Simulation summary

[DFT (r2SCAN)] amorphous In-Ga-Zn oxide (In:Ga:Zn = 2:1:3), O atom (bonded to 2 In and 1 Ga; 3.75 Å from the defect) at interstitial H (charge +1; as a hydroxyl; nearest metals Zn at 2.5 Å, Zn at 2.5 Å, In at 2.7 Å, Zn at 2.7 Å and In at 3.0 Å) (remark: such values missed their lab check; a learned potential made the glass): NQCC C_Q for ¹⁷O = 4.20 MHz, quadrupole asymmetry parameter η = 0.53
[transition-state theory on optB88-vdW//r2SCAN+rVV10] bare Pt(111), tetrakis(dimethylamido)hafnium adsorbed on a full inhibitor layer of trimethoxy(propyl)silane (bound by Si(nPr)(OMe)3 → SiC6H15O3* + ½ H2; 1.8 per nm²), less one molecule per cell,, 1.67 nm² cell (remark: not checked against measurements; with estimated vibrations): activation energy of non-dissociative desorption at 250 °C (Arrhenius) = 3.11 eV, log10[k_des,mol (s⁻¹)] at 150 °C = -14.1, log10[k_des,mol (s⁻¹)] at 250 °C = -7.0, log10[k_des,mol (s⁻¹)] at 350 °C = -2.2
[DFT (PBEsol)] CoSi2, A step (close-packed, with a square microfacet) on the (111) surface, fluorite structure, unreconstructed, terrace ending in a whole Si-Co-Si layer, one layer high, from the vicinal (113) surface with terraces 5.4 Å wide, lowest-energy edge termination in PBEsol at midway chemical potentials, whose least coordinated atom is Si with 5 neighbours, with 1 more Si atom per period than the crystal and its terraces would have, for the Si atom with 8 neighbours within 2.76 Å: atomic shift from the bulk-truncated position perpendicular to the vicinal plane (positive toward the vacuum) = 0.05 Å, average relative bond-length change Δd/d_bulk = 0.3 %
[DFT (r2SCAN)] Si2N2O (Cmc21), silicon vacancy, in the q = 0 charge state (remark: such values missed their lab check): initial-state N 1s core-level binding energy shift relative to the pristine crystal for an atom 1.0 Å from the defect center = 4.76 eV, initial-state N 1s core-level binding energy shift relative to the pristine crystal for an atom 1.9 Å from the defect center = 2.56 eV, initial-state N 1s core-level binding energy shift relative to the pristine crystal for an atom 2.0 Å from the defect center = 2.72 eV, initial-state O 1s core-level binding energy shift relative to the pristine crystal for an atom 2.5 Å from the defect center = -3.03 eV, initial-state N 1s core-level binding energy shift relative to the pristine crystal for an atom 2.7 Å from the defect center = 0.34 eV, initial-state O 1s core-level binding energy shift relative to the pristine crystal for an atom 2.7 Å from the defect center = 0.07 eV
[PBEsol ΔSCF on r2SCAN+rVV10 geometries] pristine molybdenum (110) substrate, Cl atom (bonded to 3 Mo of the surface) of the adsorbed product of the step TiCl4 → TiCl3* + Cl*, adsorption density 0.89 nm⁻² (remark: not checked against measurements; the product may have lower forms): Cl 2p3/2 binding energy plus the adsorbate-free surface's work function minus the 2p3/2 binding energy of Cl bonded to Ti in gaseous TiCl4 = -1.85 eV
[LAK on r2SCAN geometries] F-43m 3C-SiC with Al impurities filling 3.7% of the Si sites (N_Al = 1.8×10²¹ cm⁻³), periodic dopants in charge state q = 0, undoped lattice parameters from r2SCAN, w/o SOC (remark: not checked against measurements): energy difference between the valence band edge and the Fermi level (E_v − E_F) = 0.171 eV, distance of the Fermi level below the bottom of the conduction band = 2.249 eV
[hybrid DFT (HSE06)] AlN, carbon dopant on an aluminum site, charge 0, spin 1/2, about Cs symmetry, nucleus: N with 1 C at 1.49 Å and 3 Al at 1.94 to 2.00 Å, 1.49 Å from the atom with the most spin, mean of 2 alike: ¹⁴N principal hyperfine coupling constant (smallest in magnitude) = 3.00 MHz, nitrogen-14 hyperfine interaction tensor eigenvalue with the middle absolute value = -4.99 MHz, largest-magnitude principal component of the nitrogen-14 hyperfine interaction = -5.91 MHz, core contribution to A_iso(¹⁴N) = -1.12 MHz
[HSE06 on r2SCAN geometries] amorphous InGaZnO4, In atom (bonded to 5 O; 3.91 Å from the defect) at an O vacancy holding two H (charge +2; as one H on metal and a hydroxyl; the missing O was bonded to 1 In, 1 Ga and 1 Zn; nearest metals Zn at 1.9 Å, Ga at 2.0 Å, In at 2.5 Å, Ga at 2.7 Å and Ga at 3.1 Å) (remark: such values missed their lab check, which had only other elements; a learned potential made the glass): QCC C_Q for In-115 = 280 MHz
[DFT (PBEsol)] P42/nmc HfO2 containing 6.25 cation% Al, 3.12 cation% Ce and compensating vacancies on 1.56% of O sites, zero stress, one Hf29Al2CeO63 special quasirandom structure (SQS) (remark: the same calculation in r2SCAN+rVV10 missed its lab check; the tetragonal cell is distorted, and is tetragonal only on average): average low-frequency dielectric constant at constant strain = 30.9, lowest principal static dielectric constant at constant strain = 21.3, middle eigenvalue of the static dielectric tensor at fixed strain = 33.6, largest principal static ε_r at constant strain = 37.8
[PBEsol (partly with r2SCAN force constants) + T-matrix and Boltzmann transport] GaP, fluorine dopant on a phosphorus site, neutral, off-site F, vacancy–interstitial-like, defect concentration 1×10²⁰ cm⁻³, 300 K, RTA (remark: the same calculation in r2SCAN missed its lab check; rough, as an atom is too loosely held to be harmonic): cut-off frequency below which phonon modes account for 50% of the lattice heat conduction = 1.2 THz, phonon MFP at 50% thermal conductivity accumulation = 580 nm
[r2SCAN+rVV10] Pt(MeCp)Me3 adsorbed on TiN(111), with a full layer of O in the places of the next N, and H on one O in three, molecular adsorbate, areal density 1.08 nm⁻² (remark: an idealized termination): surface deformation energy = 0.01 eV, E(adsorbate in adsorbed geometry) − E(relaxed free adsorbate) = 0.05 eV, interaction energy of the deformed adsorbate and surface = -0.94 eV, nonlocal dispersion component of E_ads = -0.59 eV
[transition-state theory on ωB97M-V//r2SCAN+rVV10] amorphous HfO2 with 6.7 OH per nm², reaction O-H* + Hf(OtBu)4 → O-Hf(OtBu)3* + tBuOH (Hf(OtBu)4 = tetrakis(tert-butoxo)hafnium) at a full inhibitor layer of (dimethylamino)trimethylsilane (bound by SiMe3(NMe2) + H* → SiC3H9* + C2H7N; 2.5 per nm²), less one molecule per cell,, 1.19 nm² cell, gas at 10 Pa (remark: not checked against measurements; crowded by its periodic images; one patch of a glass that a learned potential made; with estimated vibrations): Arrhenius activation energy referenced to the adsorbed state at 250 °C = 1.46 eV, decadic logarithm of the rate coefficient in s⁻¹ for reaction out of the adsorbed state at 250 °C = -4.1
[DD-RSH-CAM] zinc-blende AlAs (F-43m), interstitial Ta (remark: a lower state may be missing; spin-orbit coupling matters here, and is left out; less sure for a partly filled d or f shell; a charge may not be stable; this method missed its lab check): charge-state transition level (0/-1) referenced to the VBM = 2.14 eV, charge-state transition level (0/-1) under the CBM = 0.09 eV
[PBEsol on r2SCAN geometries] m-HfO2(010) with TiN(001) top and bottom electrodes and 7.5 additional O atoms per nm², La on Hf's site (3.0 Å into the monoclinic HfO2(010) from the electrode's outer plane; nearest its centre are La at 0.0 Å, O at 2.3 Å and O at 2.3 Å) in a stack (remark: atoms' shifts narrowly missed their lab check; one small model of the interface; includes a wider rearrangement of the stack): initial-state contribution to the defect-induced Hf 4f binding-energy shift of an atom 3.5 Å from the defect's center = -0.05 eV, initial-state contribution to the defect-induced Hf 4f binding-energy shift of an atom 3.6 Å from the defect's center = -0.24 eV, initial-state contribution to the defect-induced O 1s binding-energy shift of an atom 3.7 Å from the defect's center = 0.15 eV
[ωB97M-V//ωB97X-D3(BJ)] gas-phase dissociation RhCp(NH3) → Rh(NH3) + Cp (remark: not checked against measurements): energy required to break the bond at T = 0 K = 3.24 eV
[DD-r2SCAN] beta-Si3N4 (P63/m), interstitial iron, net magnetization 3 μB (q = -1), 2 μB (q = -2), metastable geometry for q = -2: charge-state transition level (-1/-2) referenced to the VBM = 5.87 eV, charge-state transition level (-1/-2) under the CBM = 1.08 eV